DFT results

When BaLaSn2 (Cmcm) is calculated with r2SCAN, the Sn–Sn nearest-neighbor distance is 2.94 Å, the minimum lanthanum–tin bond distance d_min is 3.40 Å and the minimum barium–tin bond distance d_min is 3.60 Å. When Ni3PdAl4 (P4/mmm) is calculated with r2SCAN, the minimum nickel–aluminum bond distance d_min is 2.49 Å and the minimum palladium–aluminum bond distance d_min is 2.56 Å. When C14H14N4O6 (P-1) is calculated with r²SCAN+rVV10, the minimum hydrogen–nitrogen bond distance d_min is 1.03 Å, the minimum carbon–hydrogen bond distance d_min is 1.08 Å, the minimum carbon–oxygen bond distance d_min is 1.24 Å and the C–C nearest-neighbor distance is 1.38 Å. When YFeAl (Amm2) is calculated with r2SCAN, the Fe–Fe nearest-neighbor distance is 2.54 Å, the Al–Al nearest-neighbor distance is 2.67 Å, the minimum iron–aluminum bond distance d_min is 2.67 Å and the minimum yttrium–iron bond distance d_min is 3.05 Å. When BaAl2P2 (P21/c) is calculated with r2SCAN, the minimum aluminum–phosphorus bond distance d_min is 2.41 Å and the minimum barium–phosphorus bond distance d_min is 3.20 Å. When Sr2AlSn2 (Ibam) is calculated with r2SCAN, the minimum aluminum–tin bond distance d_min is 2.76 Å and the minimum strontium–aluminum bond distance d_min is 3.35 Å. When C12H13CuN3O6 (P-1) is calculated with r²SCAN+rVV10, the minimum hydrogen–oxygen bond distance d_min is 0.98 Å, the minimum hydrogen–carbon bond distance d_min is 1.08 Å, the minimum nitrogen–oxygen bond distance d_min is 1.23 Å, the minimum nitrogen–carbon bond distance d_min is 1.29 Å, the minimum carbon–oxygen bond distance d_min is 1.32 Å and the minimum nitrogen–copper bond distance d_min is 1.93 Å. We ran r2SCAN on Y2O2Te (P63/mmc) and found that its minimum yttrium–oxygen bond distance d_min is 2.26 Å and its minimum yttrium–tellurium bond distance d_min is 3.15 Å. We ran r2SCAN on Rb2MoAs2O9 (P-1) and found that its minimum arsenic–oxygen bond distance d_min is 1.64 Å, its minimum molybdenum–oxygen bond distance d_min is 1.71 Å and its minimum rubidium–oxygen bond distance d_min is 2.80 Å. When Ca2NiPd3Ga4 (P-4m2) is calculated with r2SCAN, the minimum nickel–gallium bond distance d_min is 2.45 Å, the minimum palladium–gallium bond distance d_min is 2.45 Å and the minimum calcium–palladium bond distance d_min is 3.17 Å. When C4H5GdN2O7S (P21/c) is calculated with r²SCAN+rVV10, the minimum oxygen–sulfur bond distance d_min is 1.46 Å and the minimum gadolinium–oxygen bond distance d_min is 2.32 Å. When UFe2Ge2 (I4/mmm) is calculated with r2SCAN, the minimum iron–germanium bond distance d_min is 2.44 Å and the minimum uranium–germanium bond distance d_min is 3.11 Å.